Computed values

Calculations on tetragonal Sc5MgAu4 (#123) with r²SCAN yield a field gradient Vzz (Mg) of 0.89 ×10²¹ V/m², a field gradient's asymmetry (Mg) of 0.00, a quadrupole coupling size (Mg) of 4.27 MHz and a highest NQR line (Mg) of 1.28 MHz.

With r2SCAN+U, we obtain for Cs2PuCl6 (P-3m1) a band centre from the valence band top (filled shells, Cl 3p) of -1.38 eV.

Calculations on orthorhombic BaMgZn2Ga (#44) with r²SCAN yield a colour CIELAB (L*) of 79, a colour CIELAB (a*) of -3, a colour CIELAB (b*) of 1 and a colour CIELAB (C*) of 3.

Calculations on rhombohedral Cs2Th(BO3)2 (#166) with r²SCAN yield a hole mass (in the ab plane) of 2.1 m_e.

With r²SCAN, we obtain for monoclinic Sc3RuC4 (#12) a field gradient Vzz (Ru) of 13.9 ×10²¹ V/m², a field gradient's asymmetry (Ru) of 0.11, a quadrupole coupling size (Ru) of 154 MHz and a highest NQR line (Ru) of 46.2 MHz.

With r2SCAN with spin–orbit coupling, we obtain for orthorhombic (NO2)TaF6 (#65) a r2SCAN gap with the coupling of 4.33 eV.

Calculations on monoclinic Fe4(PO4)3 (#9) with r2SCAN+U yield an elastic constant (C11) of 166 GPa, an elastic constant (C12) of 103 GPa, an elastic constant (C13) of 76.0 GPa, an elastic constant (C22) of 211 GPa, an elastic constant (C23) of 93.5 GPa and an elastic constant (C33) of 192 GPa.

Calculations on C11H14N2OS (P-1) with HSE yield a calculated least direct gap of 4.23 eV and a calculated band gap with spin-orbit coupling of 4.18 eV.

Calculations on monoclinic KSeH (#11) with r2SCAN+rVV10 yield a field gradient Vzz (K) of 0.26 ×10²¹ V/m², a field gradient's asymmetry (K) of 0.19, a quadrupole coupling size (K) of 0.378 MHz, a highest NQR line (K) of 0.190 MHz, a field gradient Vzz (H) of 1.76 ×10²¹ V/m² and a field gradient's asymmetry (H) of 0.01.

Calculations on orthorhombic MgPtZn (#38) with r²SCAN yield a reflectance (450 nm) of 55 %, a reflectance (550 nm) of 61 %, a reflectance (633 nm) of 67 % and a reflectance (650 nm) of 68 %.

Calculations on tetragonal Rh4IrAl5 (#123) with r²SCAN yield an electrons per atom (filled shells, Rh 4d) of 8.5, a band centre from the Fermi level (filled shells, Rh 4d) of -3.64 eV, an electrons per atom (filled shells, Ir 5d) of 8.2, a band centre from the Fermi level (filled shells, Ir 5d) of -4.04 eV, an electrons per atom (filled shells, Al 3p) of 2.1 and a band centre from the Fermi level (filled shells, Al 3p) of -5.05 eV.

With r2SCAN+rVV10, we obtain for C7H8O3S (P212121) an electron mass (along a) of 3.1 m_e, an electron mass (along b) of 7.0 m_e and an electron mass (along c) of 39 m_e.

With r2SCAN+rVV10, we obtain for orthorhombic Sr4SbNTe (#63) an electrons per atom (filled shells, Te 5s) of 1.8, a band centre from the valence band top (filled shells, Te 5s) of -11.42 eV, an electrons per atom (filled shells, Te 5p) of 5.3 and a band centre from the valence band top (filled shells, Te 5p) of -3.13 eV.

With r2SCAN+rVV10, we obtain for Sb3Te (Cmcm) a states at the Fermi level per eV per atom of its element (Sb 5s) of 0.058, a states at the Fermi level per eV per atom of its element (Sb 5p) of 0.42, a states at the Fermi level per eV per atom of its element (Te 5s) of 0.045 and a states at the Fermi level per eV per atom of its element (Te 5p) of 0.36.

Calculations on cubic NaGdCu6O8 (#200) with r2SCAN shifted to the HSE06 gap yield a direct absorption at 589 nm of 0.00 per μm and an efficiency of an ideal solar cell 0.5 μm thick by direct absorption of 9.5 %.

Calculations on orthorhombic Sn2GeSe3 (#71) with r2SCAN+rVV10 yield an absorption of a small sphere in water (400 to 700 nm) of 7.8 μm²/μm³ and an absorption of a small sphere in water (700 to 1350 nm) of 2.0 μm²/μm³.